First-principles data

crystal & space group & system & theory & remark & result & expt. \\
\hline
orthorhombic CTe$_2$ (carbon ditelluride) & Cmce & external pressure of 1.5 GPa & TASK & - & computed band gap 0.35 eV & - \\
monoclinic Ge3 Nb2 Zr2 & C2/m & - & r2SCAN+rVV10 & - & density of states within about 0.2 eV of the Fermi level 0.400 states/eV per atom & - \\
Ruddlesden-Popper Sr2HfO4 & I4/mmm & - & DFT (LDA) & - & volume 14.6 Å³ per atom & - \\
Hf4N2O5 & I4cm & - & DFT-PBEsol & doubtful: two programs disagree under PBEsol & energy of formation -2.98 eV per atom & - \\
gamma-tellurium(IV) oxide & - & uniaxial strain ε = +1% along [001] & SG4 & - & onset of strong absorption (10 per μm) 3.315 eV; reflectance at 589 nm 19.52 %; refractive index at 589 nm 2.583; extinction coefficient at 589 nm 0.000; refractive index at 193 nm 1.963; extinction coefficient at 193 nm 1.643 & unstrained TeO2 (amorphous): refractive index = 2.184 (at 633 nm) \\
tetragonal Al5 Co2 Ta1 & I4/mmm & external pressure of 1.5 GPa & DFT-r2SCAN & - & lattice constant a 3.880 Å; lattice constant c 14.18 Å; density 6.748 g/cm³; mean distance to the nearest neighbour 2.467 Å; shortest distance from Ta to its first shell of neighbours 2.744 Å; longest distance from Ta to its first shell of neighbours 2.850 Å & - \\
tetragonal As1 F5 Fr2 O1 & I4mm & external pressure of 6 GPa & r2SCAN+D3(BJ) & - & volume 17.7 Å³ per atom & - \\
tetragonal Co3 Mn5 Ni1 Pt1 & P4mm & - & DFT (LDA) & - & density of states within about 0.2 eV of the Fermi level 0.865 states/eV per atom; spin polarisation near the Fermi level 47.98 %; largest spin moment on one atom 3.232 μB & - \\
trigonal C4 Mo1 Si1 W2 & P3m1 & P3m1 configuration, 30% heteroatomic pairs & PET-MAD-S 1.6 (machine-learned potential) & - & elastic constant C44 13.37 GPa; highest zone-centre vibration of the computed cell 775.5 cm⁻¹; energy relative to the P3m1 order with 20% unlike pairs 2.958 meV/atom; Poisson's ratio (Hill average) 0.413 & - \\
MnCo4Ni4 & I4/mmm & - & DFT-r2SCAN & - & net moment 1.52 μB per atom & - \\
rhombohedral Au1 Cl2 Li1 & R$\bar{3}$m & - & DFT-r2SCAN & doubtful & hole mass (harmonic mean over directions) 0.972 m_e & - \\
triclinic C$_4$H$_5$N$_3$Se$_5$ & P$\bar{1}$ & - & TM & doubtful: it includes the strain energy of another functional's geometry & energy of formation 0.18 eV per atom & - \\
triclinic ordered Pb$_2$CdO$_2$Br$_{0.5}$Cl$_{1.5}$ & P1 & +1.5% isotropic strain within the (010) plane & DFT (LDA) & - & hole mass (harmonic mean over directions) 1.395 m_e & - \\
Ca5Mg & C2/m & - & HSEsol & doubtful: it relaxed to a cell whose proportions differ from the given one's by over 8% & density of states within about 0.2 eV of the Fermi level 0.849 states/eV per atom & - \\
monoclinic Ga1 H6 Li3 & C2/m & - & PET-OMat-S (machine-learned potential) & without LO-TO splitting & top optical phonon 1507 cm⁻¹ & - \\
monoclinic Co1 Cu5 Ni2 & C2/m & - & DFT-r2SCAN & - & net moment 0.32 μB per atom & - \\
cubic Fe13 Ge3 & Pm$\bar{3}$m & (001) plane strained biaxially by +1.5%, remaining dimensions unchanged & DFT-PBEsol & - & net moment 1.62 μB per atom & - \\
double perovskite calcium magnesium tungstate & - & - & TPSS & - & median energy of the optical transitions 7.902 eV & - \\
trigonal C3 Ge1 Si3 Sn1 & P3m1 & uniaxial strain ε = -2% along [0001] & PBEsol+SOC & - & density of states within about 0.4 eV of the Fermi level 0.117 states/eV per atom & - \\
triclinic As3 B3 In1 Sb1 & P1 & - & DFT-PBEsol & - & lowest optical phonon at the zone centre (negative if imaginary) 41.43 cm⁻¹ & - \\
monoclinic ordered In$_{0.25}$Al$_{0.625}$Ga$_{0.125}$Te$_{0.5}$S$_{0.5}$ & Cm & +2.4% isotropic strain within the (100) plane & r2SCAN+D3(BJ) & - & computed smallest direct gap 0.529 eV & - \\
orthorhombic Ag5 Au5 Pt2 & Pmmm & uniaxial strain ε = +1% along [010] & MS-B86bl & - & computed band gap 0.00 eV & - \\
rhombohedral Al4 Co2 Pt1 & R$\bar{3}$m & - & DFT-HSE06 & - & energy of formation -0.56 eV per atom & - \\
tetragonal Al2 Ge1 Se1 & I$\bar{4}$2d & -2.4% isotropic strain within the (001) plane & SevenNet-0 (machine-learned potential) & - & volume 23.4 Å³ per atom & - \\